Calculated properties

With r2SCAN meta-GGA, we obtain for orthorhombic HoSeF (#62) (calculated at 300 K) a cutoff frequency for 50% of the phonon heat transport in 100 nm grains of 58 cm-1 and a cutoff frequency for 90% of the phonon heat transport in 100 nm grains of 144 cm-1.